Crystal  Symmetry  System  Method  Remark  Result
orthorhombic yttrium lutetium bismuth oxide (YLuBiO₂)  Cmme, #67  m/n superlattice, m = 2, n = 2  PBEsol  -  refractive index at 193 nm 1.416; extinction coefficient at 193 nm 1.524
orthorhombic tin molybdenum tungsten oxide (Sn₂MoWO₈)  Pmm2, #25  m/n superlattice, m = 2, n = 2  r2SCAN  -  refractive index at 193 nm 1.885; extinction coefficient at 193 nm 0.876
BaAg2  P6/mmm  -  r2SCAN  doubtful: two programs disagree under PBEsol  refractive index at 193 nm 1.014
monoclinic Pb3 S1 Se1 Sn1 Te2  Pm, #6  m/n superlattice, m = 2, n = 2  r²SCAN+rVV10  -  refractive index at 193 nm 1.064; extinction coefficient at 193 nm 1.679
tetragonal NiPtZn₆ intermetallic  P4/mmm, #123  m/n superlattice, m = 1, n = 1  r2SCAN  doubtful: two programs disagree under PBEsol  refractive index at 193 nm 0.979
tetragonal Nb₅Pd intermetallic  P4/mmm, #123  -  r2SCAN  -  refractive index at 193 nm 0.895; extinction coefficient at 193 nm 2.890
orthorhombic Al2 As1 Ga2 N2 P1  Amm2, #38  m/n superlattice, m = 1, n = 1  PBEsol+D3(BJ)  doubtful  refractive index at 193 nm 2.130